Simulation summary

1. Cd$_{2}$ZnCl$_{6}$, sheet, on the lattice of Mg2ZnCl6: HSE06@PBE computed smallest valence-to-conduction band gap at the same k-point 5.408 eV
2. CO2 [P6222]: LAK computed smallest valence-to-conduction band gap at the same k-point 7.219 eV
3. GeSi2O6 [C2], +4.5% shear strain between [010] and [100]: GW (G0W0@PBE) computed smallest valence-to-conduction band gap at the same k-point 7.966 eV
4. rubidium fluorosilicate [Fm$\bar{3}$m, #225], -0.5% uniaxial strain along [111]: HSE06@PBE computed smallest valence-to-conduction band gap at the same k-point 9.583 eV
5. In$_{3}$GaSe$_{2}$S$_{2}$ [P3m1, #156], +1.5% biaxial strain in the (0001) plane: PBE+D3 computed smallest valence-to-conduction band gap at the same k-point 0.354 eV
6. MgHgBr$_{4}$ [P$\bar{4}$m2, #115], on the lattice of MgHgCl4: LDA computed smallest valence-to-conduction band gap at the same k-point 1.599 eV
7. AlBNP [P$\bar{6}$m2, #187]: HSE06@PBE computed smallest valence-to-conduction band gap at the same k-point 1.261 eV
8. Li$_{2}$TaNbO$_{6}$ [R$\bar{3}$, #148], +1% uniaxial strain along [11-20], other dimensions held: revPBE computed smallest valence-to-conduction band gap at the same k-point 2.963 eV